| formula | case | functional | remark | lower limit of log10 of the uptake rate on Mo(110) over that on Si3N4 (250 °C) | lower limit of log10 of the uptake rate on Mo(110) over that on Si3N4 (350 °C) | upper limit of log10 of the uptake rate on Mo(110) over that on Si3N4 (250 °C) | upper limit of log10 of the uptake rate on Mo(110) over that on Si3N4 (350 °C) |
|---|---|---|---|---|---|---|---|
| adsorbate-free Mo(110) against non-crystalline Si3N4 with 4.3 NH2 and 4.3 NH per square nanometre | initial uptake of bis(tert-butylimido)bis(dimethylamido)molybdenum after the inhibitor aniline (100 Pa; a layer with a one-molecule gap in each cell wherever it stays), precursor pressure at the surface 10 Pa | transition-state theory on optB88-vdW//r2SCAN+rVV10 (no better than guessing on published processes) | r2SCAN+rVV10 missed its lab check on sticking probabilities; first steps on ideal surfaces, not a film's selectivity; one patch of a glass that a learned potential made; the limits are for a further step that takes 1 s or no time; the slab has a lower form; this approach missed its lab check on selectivity; uptake on Mo(110) is rough | -1.0 | -3.2 | 3.4 | 2.7 |